PbFCl-type SrClF
functional: QSGW with the vertex
E_g (QSGW with vertex corrections): 9.60 eV
E_g^dir (QSGW + vertex): 9.60 eV

double perovskite Ba2NiMoO6 [Fm-3m, No. 225]
functional: r2SCAN+U
total magnetic moment per atom: 0.00 Bohr magnetons per atom

monoclinic KOs2O5(OH) [C2, No. 5], element: Os
functional: r2SCAN+U+V
average linear-response Hubbard U (r2SCAN): 4.40 eV
average metal–ligand intersite Hubbard V from linear response (r2SCAN): 1.22 eV

tetragonal LiMg2InS4 [I-4, No. 82]
functional: r2SCAN+rVV10
ΔH_f: -1.38 eV atom⁻¹

cubic Ba2RuH6 [Fm-3m, No. 225]
functional: r2SCAN
ΔH_f: -0.67 eV atom⁻¹

tetragonal La2AlO3N [I4mm, No. 107]
functional: r2SCAN
density: 6.72 g cm⁻³
energy above the convex hull of competing phases: 50 meV per atom
atomization energy per atom: 6.58 eV atom⁻¹

orthorhombic Cu2ZnO3 [F222, No. 22]
functional: r2SCAN+rVV10
ΔH_f: -1.04 eV atom⁻¹

cubic IrAsTe [P213, No. 198]
functional: r2SCAN
mean atomic volume: 19.9 Å³ per atom

monoclinic Dy2CoRuO6 [P21/c, No. 14]
functional: r2SCAN
mean atomic volume: 11.3 Å³ per atom

triclinic Mn4AsCl5 [P-1, No. 2]
functional: r2SCAN+U+rVV10
highest magnetic moment on any atom: 4.42 μ_B
magnetization: 0.00 T
energy gain of the FM state over the most stable alternative spin configuration: -79 meV per magnetic atom

monoclinic K2TiSiO5 [C2/m, No. 12], compare: mixture
functional: PBEsol against the same mixture
PBEsol decomposition energy ΔE_decomp (compound minus competing-phase mixture): 31 meV per atom

monoclinic LiZn2AlS4 [Pc, No. 7]
functional: r2SCAN
computed E_g^dir: 3.55 eV

tetragonal MgMn3Te4 [I-42m, No. 121]
functional: r2SCAN+rVV10
highest magnetic moment on any atom: 4.32 μ_B
magnetization: 0.00 T
energy gain of the FM state over the most stable alternative spin configuration: -224.1 meV per magnetic atom

hexagonal CsFeGeO4 [P63, No. 173]
functional: r2SCAN+U
ΔH_f: -1.90 eV atom⁻¹

ErI3 [R-3]
functional: rev-vdW-DF2
density: 5.55 g cm⁻³
energy above the convex hull of competing phases: -210 meV per atom
measured: density = 5.5 g/cm³ (hexagonal, approximate)

Cs3SbO4 [P-43m]
functional: r2SCAN
density: 4.36 g cm⁻³
energy above the convex hull of competing phases: 88 meV per atom
atomization energy per atom: 3.62 eV atom⁻¹

rhombohedral Zn2Ni3TeO8 [R-3m, No. 166]
functional: r2SCAN
total magnetic moment per atom: 0.00 Bohr magnetons per atom

orthorhombic CsWOF5 [Imm2, No. 44]
functional: r2SCAN+rVV10
ΔH_f: -2.92 eV atom⁻¹

orthorhombic Ba2CdO3 [Pnma, No. 62]
functional: r2SCAN
computed E_g^dir: 2.60 eV

rhombohedral Th2W2Fe15 [R-3m, No. 166]
functional: r2SCAN
total magnetic moment per atom: 1.85 Bohr magnetons per atom

CaAgN [Fddd]
functional: r2SCAN+rVV10
total magnetic moment per atom: 0.00 Bohr magnetons per atom

monoclinic CuCl2 [C2/c, No. 15]
functional: r2SCAN+rVV10
density: 3.67 g cm⁻³
energy above the convex hull of competing phases: 30 meV per atom
atomization energy per atom: 3.02 eV atom⁻¹
measured: CuCl2 (C2/m): cohesive energy = 2.85 eV per atom (heats of formation); CuCl2 (phase not stated): density = 3.4 g/cm³ (monoclinic)

Tl2Zr(BO3)2 [R-3], no spin
functional: r2SCAN+rVV10
ΔH_f: -2.44 eV atom⁻¹

tetragonal Na2CuF6 [P42/mnm, No. 136]
functional: r2SCAN
mean atomic volume: 13.0 Å³ per atom